Simulation summary

[r²SCAN+rVV10] La,Ge-codoped polar orthorhombic (Pca2_1) HfO2 with La on 12.5% and Ge on 6.25% of the cation sites and compensating vacancies on 3.12% of the O sites, fully relaxed, single Hf26La4Ge2O62 SQS (remark: the polar phase is strongly distorted): cell volume divided by the number of cation sites = 34.60 Å³, ⟨δ_polar⟩ of the anions from fluorite sites = 0.164 Å
[rev-vdW-DF2 with HSE06 band edges] 2H-MoTe2 in P63/mmc, interstitial F, with the pure elements as reservoirs (remark: a lower state may be missing; not checked against measurements): defect formation energy at mid-gap = -1.96 eV, most stable charge state with the Fermi level at midgap = -1 e